{"formula": "hydroxylated monoclinic HfO2(001) with 7.6 μ-OH per nm², after adsorbing 1.9 HF/nm²", "case": "1.05 nm² supercell", "xc": "rev-vdW-DF2//r2SCAN+rVV10", "surface-modification-induced change in vacuum level relative to the electrostatic potential at the slab center [eV]": -0.20}
{"formula": "(0001) surface of β-Si3N4 bearing 6.0 OH and 6.0 NH per nm², after 2.0 OH per nm² were replaced by F", "case": "1.50 nm² supercell", "xc": "rev-vdW-DF2//r2SCAN+rVV10", "remark": "the starting surface has a lower form", "surface-modification-induced change in vacuum level relative to the electrostatic potential at the slab center [eV]": -0.14}
{"formula": "HF-covered Si(111):H (one H atop each top-layer Si atom, 2.6 adsorbed HF per nm²)", "case": "1.15 nm² supercell", "xc": "rev-vdW-DF2//r2SCAN+rVV10", "remark": "a rebuilt layer, which a real surface needn't reach; r2SCAN+rVV10 missed its lab check on level shifts", "surface-modification-induced change in vacuum level relative to the electrostatic potential at the slab center [eV]": 0.50}
{"formula": "restructured pre-fluorinated m-ZrO2(-111) carrying F, after O-to-F exchange of 4.5 O nm⁻² at 2 F per O removed", "case": "1.33 nm² supercell", "xc": "RPBE//r2SCAN+rVV10", "remark": "a rebuilt layer, which a real surface needn't reach", "surface-modification-induced change in vacuum level relative to the electrostatic potential at the slab center [eV]": -0.56}
{"formula": "GaN(0001), with OH on three in four of the top Ga atoms and H2O on the rest, after adsorbing 3.8 HF per nm²", "case": "1.05 nm² cell", "xc": "RPBE//r2SCAN+rVV10", "remark": "a rebuilt layer, which a real surface needn't reach; the polar slab has an unscreened field; the starting surface has a lower form", "surface-modification-induced change in vacuum level relative to the electrostatic potential at the slab center [eV]": 0.67}
{"formula": "initially bare (110)-oriented rutile TiO2 after a surface uptake of 7.8 × 10¹⁴ HBr/cm²", "case": "1.15 nm² supercell", "xc": "RPBE//r2SCAN+rVV10", "remark": "sensitive to the slab's thickness", "surface-modification-induced change in vacuum level relative to the electrostatic potential at the slab center [eV]": 1.14}
{"formula": "initially bare InP(110), after adsorbing 20.4 F per nm²", "case": "1.47 nm² cell", "xc": "RPBE//r2SCAN+rVV10", "remark": "a rebuilt layer, which a real surface needn't reach; r2SCAN+rVV10 missed its lab check on level shifts", "surface-modification-induced change in vacuum level relative to the electrostatic potential at the slab center [eV]": 0.30}
{"formula": "initially bare (10-10) surface of wurtzite ZnO, with 0.7 nm⁻² O each replaced by 2 F", "case": "1.34 nm² supercell", "xc": "HSE06//r2SCAN+rVV10", "surface-modification-induced change in vacuum level relative to the electrostatic potential at the slab center [eV]": 0.24}